Q: What does DFT (PBEsol) give for a nanosheet of TaS₂ (remark: doubtful: the cell's symmetry or starting geometry may have kept it from a lower structure)?
A: The average DOS within approximately ±0.4 eV of the Fermi level is 0.612 states/eV per atom.

Q: What does r2SCAN+rVV10 give for a Ni-for-Ir substitution in Pt₃Ir (Pm3̄m) (1/8 substitution)?
A: The energy of substitution is -0.42 eV.

Q: What does r2SCAN+SOC give for the ordered IrIn₀.₅Ga₀.₅(110) surface (P4/mmm) (6.3 Å slab)?
A: The average DOS within approximately ±0.2 eV of the Fermi level is 0.740 states/eV per atom.

Q: What does MACE-MPA-0 (machine-learned potential) give for AgCu₃Y₄Se₈ (P3m1)?
A: The ΔEf is -1.22 eV atom⁻¹.

Q: What does SevenNet-l3i5 (machine-learned potential) give for a Zn-for-Pt substitution in moncheite (PtTe₂) (1/9 substitution)?
A: The energy of substitution is 0.84 eV.

Task: estimate the DFT (PBEsol) result for Ta₃Ti₃Si₄ (C2).
Answer: average DOS within approximately ±0.4 eV of the Fermi level 0.377 states/eV per atom

Task: estimate the r2SCAN meta-GGA result for a Nb-for-Ti substitution in TiSi₂ (P3₂12) (1/9 substitution).
Answer: lattice parameter along the a axis 4.718 Å, lattice parameter c 6.561 Å, ⟨dNN⟩ (dopant site, 10-fold coordination) 2.688 Å and ΔV/V (per-atom volumes) 0.494 %

Q: What does BLYP give for RuIr2Co (I4/mmm)?
A: The magnetic moment per atom is 0.10 μB per atom.